Simulation summary

Crystal	Symmetry	Method	Result
Ba3Hf2O5S2	I4/mmm	r2SCAN+SOC	magnitude of the valence-band spin splitting 0.00 meV; spin-splitting coefficient α_VB 0.00 eV Å; spin splitting Δ_CB 0.00 meV; conduction-band spin-splitting coefficient α 0.00 eV Å
CaGeF4	Amm2	r2SCAN+SOC	magnitude of the valence-band spin splitting 0.00 meV; spin splitting Δ_CB 0.00 meV; conduction-band spin-splitting coefficient α 0.07 eV Å
AgYSeS	#35	r2SCAN+SOC	magnitude of the valence-band spin splitting 0.00 meV; spin-splitting coefficient α_VB 0.07 eV Å; spin splitting Δ_CB 0.00 meV; conduction-band spin-splitting coefficient α 0.07 eV Å
Ru2Rb3Cl9	#194	r2SCAN+SOC	magnitude of the valence-band spin splitting 0.00 meV; spin-splitting coefficient α_VB 0.00 eV Å; spin splitting Δ_CB 0.00 meV; conduction-band spin-splitting coefficient α 0.00 eV Å
Sr2Ge3O8	#14	r2SCAN+SOC	magnitude of the valence-band spin splitting 0.00 meV; spin-splitting coefficient α_VB 0.00 eV Å; spin splitting Δ_CB 0.00 meV; conduction-band spin-splitting coefficient α 0.00 eV Å
ScCuBaTe3	#11	r2SCAN+SOC	magnitude of the valence-band spin splitting 0.00 meV; spin-splitting coefficient α_VB 0.00 eV Å; spin splitting Δ_CB 0.00 meV; conduction-band spin-splitting coefficient α 0.00 eV Å
K2ZrF6	Cmcm	r2SCAN+SOC	magnitude of the valence-band spin splitting 0.00 meV; spin-splitting coefficient α_VB 0.00 eV Å; spin splitting Δ_CB 0.00 meV; conduction-band spin-splitting coefficient α 0.00 eV Å
Ga2Tl2Sb2O7	#164	r2SCAN+SOC	magnitude of the valence-band spin splitting 0.00 meV; spin-splitting coefficient α_VB 0.00 eV Å; spin splitting Δ_CB 0.00 meV; conduction-band spin-splitting coefficient α 0.00 eV Å
Be6SrON4	#15	r2SCAN+SOC	magnitude of the valence-band spin splitting 0.00 meV; spin-splitting coefficient α_VB 0.00 eV Å; spin splitting Δ_CB 0.00 meV; conduction-band spin-splitting coefficient α 0.00 eV Å
Rb3GeF7	#127	r2SCAN+SOC	magnitude of the valence-band spin splitting 0.00 meV; spin-splitting coefficient α_VB 0.00 eV Å; spin splitting Δ_CB 0.00 meV; conduction-band spin-splitting coefficient α 0.00 eV Å
SrAgTeI	R-3m	r2SCAN+SOC	magnitude of the valence-band spin splitting 0.00 meV; spin-splitting coefficient α_VB 0.00 eV Å; spin splitting Δ_CB 0.00 meV; conduction-band spin-splitting coefficient α 0.00 eV Å
BaHgP2O7	P-1	r2SCAN+SOC	magnitude of the valence-band spin splitting 0.00 meV; spin-splitting coefficient α_VB 0.00 eV Å; spin splitting Δ_CB 0.00 meV; conduction-band spin-splitting coefficient α 0.00 eV Å
lanthanum tantalum oxynitride	#26	r2SCAN+SOC	magnitude of the valence-band spin splitting 0.00 meV; spin splitting Δ_CB 35 meV; conduction-band spin-splitting coefficient α 0.55 eV Å
Rb2Ra2O3	C2/m	r2SCAN+SOC	magnitude of the valence-band spin splitting 0.00 meV; spin-splitting coefficient α_VB 0.00 eV Å; spin splitting Δ_CB 0.00 meV; conduction-band spin-splitting coefficient α 0.00 eV Å
PbLiKF6	#163	r2SCAN+SOC	magnitude of the valence-band spin splitting 0.00 meV; spin-splitting coefficient α_VB 0.00 eV Å; spin splitting Δ_CB 0.00 meV; conduction-band spin-splitting coefficient α 0.00 eV Å
Ba7H12F2	#174	r2SCAN+SOC	magnitude of the valence-band spin splitting 22 meV; spin splitting Δ_CB 8 meV